First-principles data

- SnGe2SeTe2 [Cm]: r²SCAN (remark: doubtful: the gap is so narrow that the bands may be inverted) hole conductivity effective mass (directional harmonic mean) 0.060 m_e
- Hf<sub>4</sub>Fe<sub>2</sub>PdPtSb<sub>4</sub> [I-4]: PBEsol hole conductivity effective mass (directional harmonic mean) 1.247 m_e, G<sub>Hill</sub> 72.40 GPa, Hill-averaged Young's modulus 187.2 GPa, highest Γ-point phonon frequency of the simulation cell 262.8 1/cm, ΔH<sub>mix</sub> relative to Hf<sub>2</sub>FePtSb<sub>2</sub> (I-42d) and Hf<sub>2</sub>FePdSb<sub>2</sub> (I-42d) 0.140 meV/atom, Poisson's ratio (Hill) 0.293
- MgPbTeSe [P-1]: PBEsol hole conductivity effective mass (directional harmonic mean) 1.148 m_e
- PdTl<sub>2</sub>Br<sub>5</sub>Cl [I4mm]: PBEsol (remark: doubtful: the gap is so narrow that the bands may be inverted) hole conductivity effective mass (directional harmonic mean) 0.985 m_e